First-principles data

TiN [Fm-3m], free-standing 1.83 nm thick (111) film, 15 atomic layers, both faces Ti-terminated, 300 K, current along [10-1]
functional: PBEsol on rescaled r2SCAN geometries
remark: not checked against measurements
G<sub>ball</sub>/W (ΔE<sub>F</sub> = -0.2 eV): 15.6 G₀/nm
G<sub>ball</sub>/W (ΔE<sub>F</sub> = -0.1 eV): 15.1 G₀/nm
G<sub>ball</sub>/W (ΔE<sub>F</sub> = +0.1 eV): 16.3 G₀/nm
G<sub>ball</sub>/W (ΔE<sub>F</sub> = +0.2 eV): 16.6 G₀/nm

NiSi2 [Fm-3m], free-standing 0.76 nm thick (110) film, 4 atomic layers, 300 K, current along [1-10]
functional: PBEsol on rescaled r2SCAN geometries
remark: not checked against measurements
G<sub>ball</sub>/W: 4.90 G₀/nm
ballistic conductance per unit cross-sectional area: 0.498 ×10¹⁵ S/m²
ballistic conductance per unit area relative to bulk: 0.853
CRTA conductivity divided by the bulk value at identical τ: 0.846

tungsten monocarbide [No. 187], freestanding 2.41-nm-thick (0001)-oriented thin film, 17 atomic layers thick, W-terminated top and bottom, current in the [1-100] direction at 300 K
functional: r²SCAN
remark: not checked against measurements
G<sub>ball</sub>/W: 9.50 G₀/nm
ballistic conductance per unit cross-sectional area: 0.305 ×10¹⁵ S/m²
ballistic conductance per unit area relative to bulk: 1.15
CRTA conductivity divided by the bulk value at identical τ: 1.14

cobalt disilicide [No. 225], freestanding 0.71-nm-thick (100)-oriented thin film, 5-atomic-layer slab, Si termination on both surfaces, ordered O overlayer adsorbed on the upper one at a coverage of 7.1 atoms/nm², 300 K, current ∥ [011]
functional: RPBE on rescaled r2SCAN geometries
remark: not checked against measurements
G<sub>ball</sub>/W: 5.96 G₀/nm
ballistic conductance per unit cross-sectional area: 0.644 ×10¹⁵ S/m²
ballistic conductance per unit area relative to bulk: 0.822
CRTA conductivity divided by the bulk value at identical τ: 0.503
ballistic conductance relative to the clean film along the same crystal direction: 0.965

nickel monosilicide [No. 62], freestanding 3-nm-thick (010)-oriented thin film, 18-layer slab at 300 K, current in the [100] direction
functional: PBEsol on rescaled r2SCAN geometries
remark: not checked against measurements
G<sub>ball</sub>/W: 22.3 G₀/nm
ballistic conductance per unit cross-sectional area: 0.578 ×10¹⁵ S/m²
ballistic conductance per unit area relative to bulk: 0.883
CRTA conductivity divided by the bulk value at identical τ: 0.711

scandium trialuminide [No. 221], freestanding 1.02-nm-thick (100)-oriented thin film, 5-atomic-layer slab, Al termination on both surfaces, ordered N overlayer adsorbed on the upper one at a coverage of 6 atoms/nm², 300 K, current ∥ [011]
functional: RPBE on rescaled r2SCAN geometries
remark: not checked against measurements
G<sub>ball</sub>/W (ΔE<sub>F</sub> = -0.2 eV): 6.93 G₀/nm
G<sub>ball</sub>/W (ΔE<sub>F</sub> = -0.1 eV): 6.65 G₀/nm
G<sub>ball</sub>/W (ΔE<sub>F</sub> = +0.1 eV): 5.07 G₀/nm
G<sub>ball</sub>/W (ΔE<sub>F</sub> = +0.2 eV): 4.72 G₀/nm

Cu [Fm-3m], free-standing 1.43 nm thick (100) film, 8 atomic layers, 300 K, current along [001]
functional: PBEsol on rescaled r2SCAN geometries
remark: not checked against measurements
G<sub>ball</sub>/W (ΔE<sub>F</sub> = -0.2 eV): 18.3 G₀/nm
G<sub>ball</sub>/W (ΔE<sub>F</sub> = -0.1 eV): 18.6 G₀/nm
G<sub>ball</sub>/W (ΔE<sub>F</sub> = +0.1 eV): 19.5 G₀/nm
G<sub>ball</sub>/W (ΔE<sub>F</sub> = +0.2 eV): 19.8 G₀/nm

ruthenium metal [No. 194], freestanding 0.7-nm-thick (10-10)-oriented thin film, 6 atomic layers thick, both surfaces Ru-terminated and cut 0.78 Å above the subsurface layer, ordered O overlayer of 8.7 atoms nm⁻² on top, T = 300 K, current in the [1-210] direction
functional: PBEsol on rescaled r2SCAN geometries
remark: not checked against measurements; functionals differ widely on its moments
G<sub>ball</sub>/W: 13.1 G₀/nm
ballistic conductance per unit cross-sectional area: 1.45 ×10¹⁵ S/m²
ballistic conductance per unit area relative to bulk: 0.984
CRTA conductivity divided by the bulk value at identical τ: 0.603
majority-spin fraction of the ballistic conductance: 49 %
ballistic conductance relative to the clean film along the same crystal direction: 0.769

molybdenum monophosphide [No. 187], freestanding 0.84-nm-thick (10-10)-oriented thin film, 6 atomic planes, asymmetric terminations, P-terminated upper surface with an ordered array of 9.7 F adatoms per nm², 300 K, current parallel to [0001]
functional: r²SCAN
remark: not checked against measurements
G<sub>ball</sub>/W (ΔE<sub>F</sub> = -0.2 eV): 7.57 G₀/nm
G<sub>ball</sub>/W (ΔE<sub>F</sub> = -0.1 eV): 7.90 G₀/nm
G<sub>ball</sub>/W (ΔE<sub>F</sub> = +0.1 eV): 7.19 G₀/nm
G<sub>ball</sub>/W (ΔE<sub>F</sub> = +0.2 eV): 5.80 G₀/nm

cobalt monosilicide [No. 198], freestanding 1.1-nm-thick (100)-oriented thin film, 20 atomic planes, top and bottom Co/Si-terminated and truncated 0.87 Å above the next Co/Si plane, ordered F adatoms on the top face at a coverage of 5.2 nm⁻², 300 K, in-plane transport along the better-conducting <100> axis
functional: r²SCAN
remark: not checked against measurements; magnetic here, unlike the bulk, perhaps spuriously; functionals differ widely on its moments
G<sub>ball</sub>/W (ΔE<sub>F</sub> = -0.2 eV): 3.42 G₀/nm
G<sub>ball</sub>/W (ΔE<sub>F</sub> = -0.1 eV): 3.64 G₀/nm
G<sub>ball</sub>/W (ΔE<sub>F</sub> = +0.1 eV): 2.67 G₀/nm
G<sub>ball</sub>/W (ΔE<sub>F</sub> = +0.2 eV): 3.09 G₀/nm

moly disilicide [No. 139], freestanding 0.39-nm-thick (001)-oriented thin film, [010] transport at 300 K, 3 atomic layers, two Si-terminated surfaces with an as-cut outer Si–Mo interlayer distance of 1.29 Å
functional: PBEsol + non-self-consistent spin-orbit coupling on rescaled r2SCAN geometries
remark: not checked against measurements; the relaxation wasn't fully converged; functionals differ widely on its moments; run without spin, though it may be magnetic
G<sub>ball</sub>/W (ΔE<sub>F</sub> = -0.2 eV): 7.07 G₀/nm
G<sub>ball</sub>/W (ΔE<sub>F</sub> = -0.1 eV): 7.03 G₀/nm
G<sub>ball</sub>/W (ΔE<sub>F</sub> = +0.1 eV): 7.62 G₀/nm
G<sub>ball</sub>/W (ΔE<sub>F</sub> = +0.2 eV): 6.16 G₀/nm

metallic rhodium [No. 225], freestanding 1.33-nm-thick (100)-oriented thin film, 7-layer slab at 300 K, current in the [001] direction
functional: PBEsol on rescaled r2SCAN geometries
remark: not checked against measurements
G<sub>ball</sub>/W (ΔE<sub>F</sub> = -0.2 eV): 33.7 G₀/nm
G<sub>ball</sub>/W (ΔE<sub>F</sub> = -0.1 eV): 33.2 G₀/nm
G<sub>ball</sub>/W (ΔE<sub>F</sub> = +0.1 eV): 33.1 G₀/nm
G<sub>ball</sub>/W (ΔE<sub>F</sub> = +0.2 eV): 33.8 G₀/nm

elemental silver [No. 225], freestanding 0.47-nm-thick (111)-oriented thin film, 2-layer slab at 300 K, current in the [1-21] direction
functional: PBEsol + non-self-consistent spin-orbit coupling on rescaled r2SCAN geometries
remark: not checked against measurements
G<sub>ball</sub>/W (ΔE<sub>F</sub> = -0.2 eV): 5.43 G₀/nm
G<sub>ball</sub>/W (ΔE<sub>F</sub> = -0.1 eV): 5.64 G₀/nm
G<sub>ball</sub>/W (ΔE<sub>F</sub> = +0.1 eV): 5.80 G₀/nm
G<sub>ball</sub>/W (ΔE<sub>F</sub> = +0.2 eV): 5.68 G₀/nm

molybdenum [No. 229], freestanding 0.91-nm-thick (111)-oriented thin film, 10-layer slab at 300 K, current in the [1-21] direction
functional: r²SCAN
remark: not checked against measurements
G<sub>ball</sub>/W: 6.54 G₀/nm
ballistic conductance per unit cross-sectional area: 0.557 ×10¹⁵ S/m²
ballistic conductance per unit area relative to bulk: 0.467
CRTA conductivity divided by the bulk value at identical τ: 0.182

PtAl [P213], free-standing 1.22 nm thick (100) film, 10 atomic layers, both faces Al/Pt-terminated and cut 0.92 Å above the next Al/Pt layer, 300 K, current along the more conductive in-plane <100> axis
functional: PBEsol on rescaled r2SCAN geometries
remark: not checked against measurements
G<sub>ball</sub>/W (ΔE<sub>F</sub> = -0.2 eV): 4.79 G₀/nm
G<sub>ball</sub>/W (ΔE<sub>F</sub> = -0.1 eV): 4.99 G₀/nm
G<sub>ball</sub>/W (ΔE<sub>F</sub> = +0.1 eV): 5.44 G₀/nm
G<sub>ball</sub>/W (ΔE<sub>F</sub> = +0.2 eV): 5.67 G₀/nm

iridium [No. 225], freestanding 0.27-nm-thick (110)-oriented thin film, 2-layer slab at 300 K, current in the [001] direction
functional: RPBE on rescaled r2SCAN geometries
remark: not checked against measurements
G<sub>ball</sub>/W (ΔE<sub>F</sub> = -0.2 eV): 4.53 G₀/nm
G<sub>ball</sub>/W (ΔE<sub>F</sub> = -0.1 eV): 4.34 G₀/nm
G<sub>ball</sub>/W (ΔE<sub>F</sub> = +0.1 eV): 5.04 G₀/nm
G<sub>ball</sub>/W (ΔE<sub>F</sub> = +0.2 eV): 5.44 G₀/nm